Computed values

## α-quartz silica, (0001)-oriented surface, 11.0-Å-thick slab
HSE06@PBE results
calculated E_g: 5.54 eV
measured: bulk SiO2 (α-quartz, P3121): band gap = 8.9 eV